We ran r²SCAN on an excess Co atom in non-crystalline Al$_{3}$O$_{3}$N (charge state 0, ground-state site in each structural model, averaged over models) (remark: a learned potential made the glass) and found that its Bader charge of Co is -0.07 e and its net spin moment is 1 μB.